DFT results

ωB97X-D3(BJ) run on gaseous HfF3(NH3), name: amminetrifluorohafnium finished: largest F-Hf-N angle = 159 degrees